underdense amorphous InGaZnO4 of density 4.75 g/cm³, Zn atom (bonded to 3 O at 1.88 to 1.93 Å), undefected host, quenched structure no. 6 by LAK on r²SCAN geometries (remark: such values missed their lab check; a learned potential made the glass) => ⁶⁷Zn quadrupolar coupling constant C_Q 53.3 MHz
BCl3 on O-precovered Ir(111) (quarter monolayer, fcc hollows, 2×2 periodicity), molecularly adsorbed at 0.98 per nm² by r²SCAN+rVV10 (remark: partly dissociated, with a bond stretched by over 18%; a bond of the surface opens) => Bader charge on the adsorbate (net, positive for electron loss) 0.48 e, work function shift upon adsorption 0.40 eV